{"compound": "CH3-terminated Si(111) (one CH3 per top-layer Si)", "system": "etch step (*Si)3Si(CH3) + H2O(g) → (*Si)2Si(CH3)(OH) + *SiH (H2O breaking the Si-Si back bond), 1.15 nm² cell", "method": "r2SCAN+rVV10", "zero-point correction to the activation barrier (from the adsorbed state) [eV]": -0.04, "zero-point correction to the transition-state energy (relative to the separated reactants) [eV]": -0.02, "zero-point correction to the adsorption energy before reaction [eV]": 0.02, "zero-point correction to the reaction energy (from the separated reactants to the product) [eV]": 0.04}